Simulation summary

clean Ir(111), ordered monolayer of the phosphonic acid C6H7O3P (R-PO(OH)2 → RPO3* + H2, R = phenyl), packing density 3.93 molecules/nm², 2 per supercell / optB88-vdW on rev-vdW-DF2 geometries (remark: this kind of calculation missed its lab check; such changes were mostly too negative; noisy by about 0.05 eV) / work-function modification Δϕ due to the coating -1.83 eV
adsorbate-free wurtzite-structure ZnO(10$\bar{1}$0), ordered monolayer of the thiol C11H25NS (R-SH → RS* + H*, R = 11-aminoundecyl, H* on a surface anion), packing density 3.98 molecules/nm², 2 per supercell / optB88-vdW on rev-vdW-DF2 geometries (remark: this kind of calculation missed its lab check; such changes were mostly too negative) / work function shift ΔΦ on coating (vacuum-level step, excluding band bending) -0.29 eV
Si(111), with one OH on each top Si atom, ordered monolayer of the aminosilane C22H49NSi (O-H* + R-SiMe2(NMe2) → O-SiMe2R* + HNMe2, R = octadecyl), packing density 2.23 molecules/nm², 2 per supercell / r2SCAN+rVV10 on rev-vdW-DF2 geometries (remark: this kind of calculation missed its lab check; such changes were mostly too negative) / work function shift ΔΦ on coating (vacuum-level step, excluding band bending) -0.28 eV
TiO$_{2}$(101) (anatase, clean surface), ordered monolayer of the phosphonic acid C7H9O3P (R-PO(OH)2 → RPO3H* + H*, R = benzyl, H* on a surface anion), packing density 5.17 molecules/nm², 2 per supercell / BEEF-vdW on rev-vdW-DF2 geometries (remark: this kind of calculation missed its lab check; such changes were mostly too negative; protons moved, so the layer isn't quite the equation's product) / work function shift ΔΦ on coating (vacuum-level step, excluding band bending) -1.20 eV
clean (100) facet of MgO, ordered monolayer of C6H6O (R-OH → RO* + H*, R = phenyl, H* on a surface anion), packing density 3.79 molecules/nm², 2 per supercell / optB88-vdW on rev-vdW-DF2 geometries (remark: this kind of calculation missed its lab check; such changes were mostly too negative; protons moved, so the layer isn't quite the equation's product) / work function shift ΔΦ on coating (vacuum-level step, excluding band bending) 0.69 eV
clean Al(111), ordered monolayer of the thiol C11H22S (R-SH → RS* + ½ H2, R = undec-10-enyl), packing density 4.15 molecules/nm², 2 per supercell / BEEF-vdW on rev-vdW-DF2 geometries (remark: this kind of calculation missed its lab check; such changes were mostly too negative; a thicker slab binds a little more weakly) / work-function modification Δϕ due to the coating -0.45 eV
bare Pt(111), ordered monolayer of the alkyne C14H26 (R-C≡CH → RCC* + ½ H2, R = dodecyl), 3.75 molecules per nm², 1 per cell / optB88-vdW on rev-vdW-DF2 geometries (remark: this kind of calculation missed its lab check; such changes were mostly too negative; noisy by about 0.05 eV) / work-function modification Δϕ due to the coating -2.33 eV
bare (001)-oriented monoclinic HfO$_{2}$ surface, ordered monolayer of the thiol C11H25NS (R-SH → RS* + H*, R = 11-aminoundecyl, H* on a surface anion), packing density 2.53 molecules/nm², 2 per supercell / BEEF-vdW on rev-vdW-DF2 geometries (remark: this kind of calculation missed its lab check; such changes were mostly too negative; the surface may rebuild to a lower form) / work function shift ΔΦ on coating (vacuum-level step, excluding band bending) -0.67 eV